{"compound": "[Y(H2O)8]^3+ + C4H4O6^2- = [Y(C4H4O6)(H2O)5]^+ + 3 H2O (aqueous)", "system": "ligand, in any protonation state: L-tartrate", "method": "r²SCAN-D4/SMD//B3LYP-D4 with no outer waters", "remark": "the same calculation in ωB97M-V/SMD missed its lab check; the method's mean absolute error on like measurements is 8.8 log units", "log stability constant (log₁₀ K) at 25 °C": 11.8}